Computed values

transition-state theory on optB88-vdW//r²SCAN+rVV10 gives the reaction HfCl4 → HfCl3* + Cl* at a full inhibitor layer of phenylphosphonic acid (bound by PhPO3H2 → PC6H6O3* + ½ H2; 2.0 per nm²) on clean W(110) (1.48 nm² surface unit cell, gas-phase pressure of 10 Pa) (remark: not checked against measurements; the product can fall back, so it assumes a further step that takes 1 s; with estimated vibrations) a log10 of the net rate per site in s⁻¹ at 150 °C, ignoring competing reactions of -3.6, a log10 of the net rate per site in s⁻¹ at 250 °C, ignoring competing reactions of -4.8 and a log10 of the net rate per site in s⁻¹ at 350 °C, ignoring competing reactions of -6.3.
transition-state theory on HSE06-D3(BJ)//r²SCAN+rVV10 gives the reaction [C6H5N]H* + MoO2(acac)2 → [C6H5N]MoO2(acac)* + Hacac (MoO2(acac)2 = bis(acetylacetonato)dioxomolybdenum) at a full inhibitor layer of aniline (bound by aniline + OH* → C6H6N* + H2O; 4.5 per nm²), less one molecule per cell, on a-Al$_{2}$O$_{3}$ (7.2 OH/nm²) (1.11 nm² surface unit cell, gas-phase pressure of 10 Pa) (remark: not checked against measurements; crowded by its periodic images; one patch of a glass that a learned potential made; the slab has a lower form; with estimated vibrations) a log10 of the net rate per site in s⁻¹ at 150 °C, ignoring competing reactions of -14.5, a log10 of the net rate per site in s⁻¹ at 250 °C, ignoring competing reactions of -12.6 and a log10 of the net rate per site in s⁻¹ at 350 °C, ignoring competing reactions of -11.3.
transition-state theory on r²SCAN+rVV10 predicts that the reaction C2H5S* → C2H5* + S* at a full inhibitor layer of diethyl disulfide (bound by Et2S2 → 2 C2H5S*; 2.5 per nm²) on clean Ru(0001) (slab cell with a surface area of 1.57 nm²) (remark: this method missed its lab check on layers' densities and losses; the loss may only thin the layer; the product can fall back, so it assumes a further step that takes 1 s; the products may lie far above their lowest places; with estimated vibrations) has a log10 of the net rate per site in s⁻¹ at 150 °C, ignoring competing reactions of -0.4, a log10 of the net rate per site in s⁻¹ at 250 °C, ignoring competing reactions of -0.4, a log10 of the net rate per site in s⁻¹ at 350 °C, ignoring competing reactions of -0.4 and a log10 of the net rate per site in s⁻¹ at 450 °C, ignoring competing reactions of -0.4.
transition-state theory on r²SCAN+rVV10 gives the reaction [C8H17O3P]H* + MoO2Cl2 → [C8H17O3P]MoO2Cl* + HCl at a full inhibitor layer of octylphosphonic acid (bound by OctPO3H2 + OH* → PC8H18O3* + H2O; 4.1 per nm²) on a-SiO$_{2}$ (4.1 OH/nm²) (1.45 nm² surface unit cell, gas-phase pressure of 10 Pa) (remark: not checked against measurements; a chelated product may be lower; an unconfirmed saddle; one patch of a glass that a learned potential made; the separated products may be too high; the slab has a lower form; with estimated vibrations) a log10 of the net rate per site in s⁻¹ at 250 °C, ignoring competing reactions of -5.2, a log10 of the net rate per site in s⁻¹ at 400 °C, ignoring competing reactions of -3.7 and a log10 of the net rate per site in s⁻¹ at 550 °C, ignoring competing reactions of -3.0.